| Formula | Case | Functional | Remark | Result |
|---|---|---|---|---|
| aminated monoclinic HfO2(001), with 3.8 bridging NH2 and 3.8 bridging OH per nm², then modified (added HF: 5.7 per nm²) | recoil ejection of F from the surface, kick along the outward normal to the F atom, which has 1 F-Hf bond to the surface and lies 2.32 Å below the highest atom, 1.06 nm² cell at 0 K | r2SCAN+rVV10 on r2SCAN geometries | not checked against measurements | energy to remove a neutral F atom to infinity without relaxation 7.39 eV |
| initially bare Mo(100), then modified (added Cl: 7.6 per nm²) | recoil ejection of MoCl from the surface, kick along the outward normal to the group MoCl as a whole with ligands that it shared with its neighbours, which has 9 Mo-Mo, 1 Mo-Cl and 1 Cl-Mo bonds to the surface and whose Mo lies 2.03 Å below the highest atom, 0.79 nm² cell at 0 K | r2SCAN+rVV10 on r2SCAN geometries | the same calculation in r2SCAN missed its lab check on differences between elements' cohesive energies | energy to remove a neutral MoCl fragment to infinity without any relaxation 8.23 eV |
| H-modified Si(100) (6.8 H atoms/nm² added to the clean p(2×2) buckled-dimer surface) | recoil ejection of H from the surface, topmost H, bonded to 1 surface Si atom, initial velocity along the outward normal, 1.18 nm² supercell, T = 0 K | r2SCAN+rVV10 on r2SCAN geometries | the same calculation in r2SCAN missed its lab check on differences between elements' cohesive energies | energy to remove a neutral H atom to infinity without relaxation 3.52 eV |
| initially bare amorphous InGaZnO4, then modified (O replaced by 2 Cl: 0.9 per nm²) | recoil ejection of ZnCl from the surface, kick along the outward normal to the group ZnCl as a whole with ligands that it shared with its neighbours, which has 2 Zn-O, 1 Zn-Cl and 1 Cl-Zn bonds to the surface and whose Zn lies 1.37 Å below the highest atom, 1.16 nm² cell at 0 K | DFT-r2SCAN | not checked against measurements; a learned potential made the glass | energy to remove a neutral ZnCl fragment to infinity without any relaxation 6.66 eV |
| α-cristobalite SiO2(101) with 4.9 F per nm², then modified (added HF: 3.7 per nm²) | recoil ejection of SiF2(OH) from the surface, kick along the outward normal to the group SiF2(OH) as a whole, which has 1 Si-O bond to the surface and whose Si lies 1.03 Å below the highest atom, 1.63 nm² cell at 0 K | HSE06 on r2SCAN geometries | not checked against measurements | energy to remove a neutral SiF<sub>2</sub>(OH) fragment to infinity without any relaxation 6.50 eV |
| initially adsorbate-free Al(111) slab with F added at an areal density of 4.8 nm⁻² | recoil ejection of AlF from the surface, AlF launched as a whole along the outward normal, its Al having 3 bonds to surface F and lying 1.63 Å below the outermost atom, 0.83 nm² surface cell, T = 0 K | DFT-r2SCAN | this method missed its lab check on differences between elements' cohesive energies | energy to remove a neutral AlF fragment to infinity without any relaxation 6.84 eV |